Computed values

With DFT-PBE, we obtain for S substituting for Ge in SiGe (space group Imm2) (1 in 16) (remark: doubtful: it includes the strain energy of another functional's geometry) a substitution energy of 0.73 eV. With DFT-PBE, we obtain for the (001) surface of rutile VO2 (space group P42/mnm) (5.7 Å film) a density of states within about 0.2 eV of the Fermi level of 0.494 states/eV per atom, a spin polarisation near the Fermi level of 99.20 % and a largest spin moment on one atom of 1.120 μB.